Calculated properties

Q: What does r2SCAN+rVV10 give for the reaction Si(nPr)Cl3 → Si(nPr)Cl2* + Cl* (Si(nPr)Cl3 = trichloro(propyl)silane) on a-HfO2 with a surface OH coverage of 6.7 per nm² (supercell area of 1.19 nm²) (remark: one patch of a glass that a learned potential made; other bonds change too)?
A: The Si-O distance of the bond formed in the reaction, in the product geometry is 1.62 Å and the Cl-Hf distance of the bond formed in the reaction, in the product geometry is 2.65 Å.

Q: What does r2SCAN+rVV10 give for the reaction Si(nPr)(OMe)3 → Si(nPr)(OMe)2* + OMe* (with one of the surface's OH pulled off it and onto the Si; Si(nPr)(OMe)3 = trimethoxy(propyl)silane) on hydroxylated ZrO2(-111) in the monoclinic phase, with 4.5 bridging OH/nm² (supercell area of 1.33 nm²)?
A: The Si-O distance of the bond formed in the reaction, in the product geometry is 1.69 Å and the O-Zr distance of the bond formed in the reaction, in the product geometry is 2.01 Å.

Q: What does r2SCAN+rVV10 give for the reaction SiHCl3 → SiHCl2* + Cl* (with one of the surface's OH pulled off it and onto the Si, so that the unit has no bond to the surface) on a-Al2O3 with a surface OH coverage of 7.2 per nm² (supercell area of 1.11 nm²) (remark: a product has no bond to the surface, and might desorb; one patch of a glass that a learned potential made; other bonds change too; the slab has a lower form)?
A: The Si-O distance of the bond formed in the reaction, in the product geometry is 1.59 Å and the Cl-Al distance of the bond formed in the reaction, in the product geometry is 2.67 Å.